According to HSE06-D3//r2SCAN+rVV10, acetic acid adsorbed on bare tetragonal SrTiO3(001), TiO2-ended (coverage 0.83 per nm², reacted: split into C2H3O2 (on Ti) and H (on O), 1 O-H bond opened) (remark: the real surface's reconstruction is left out; other products may be lower) has a reactive adsorption energy from the gas (negative if exothermic) of -2.34 eV. At the HSE06-D3//r2SCAN+rVV10 level, F2 adsorbed on aminated monoclinic HfO2(001), with 3.8 bridging NH2 and 3.8 bridging OH per nm² (coverage 0.95 per nm², reacted: split into F (on N) and F (on Hf), 1 F-F bond opened) (remark: not checked against measurements; the surface is metastable, as it has a lower form; other products may be lower) shows a reactive adsorption energy from the gas (negative if exothermic) of -4.47 eV. According to ωB97M-V//r2SCAN+rVV10, ZrCl4 adsorbed on GaN(10-10), with one F on each top Ga and one H on each top N (coverage 1.01 per nm², reacted: ZrFCl4 (with F from the surface, on F and Ga)) (remark: not checked against measurements; other products may be lower) has a reactive adsorption energy from the gas (negative if exothermic) of -1.83 eV. According to r2SCAN+rVV10, SiHCl$_3$ on clean AlN(10$\bar{1}$0) (coverage 1.08 per nm², reacted: split into SiHCl2 (on Al and N) and Cl (on Al), 1 Si-Cl bond opened) (remark: not checked against measurements; other products may be lower) has a reactive adsorption energy from the gas (negative if exothermic) of -3.78 eV.